Computed values

Compound, Case, Functional, Remark, Product desorption energy [eV]
amorphous SiO2 with 4.1 F per nm², "etch step (*O)SiF3 + CF3(g) → *OCF3 + SiF3(g) (CF3• breaking the last Si-O back bond, from the O side; once the site has reacted with 1 HF), at a site where one Si atom starts bonded to F at 1.56, F at 1.56, F at 1.57, O at 1.60 Å, 1.45 nm² cell", ωB97M-V//r²SCAN+rVV10, "not checked against measurements; includes a rearrangement after desorption; one patch of a glass that a learned potential made; one site of one small amorphous model; the surface is metastable, as it has a lower form", -0.22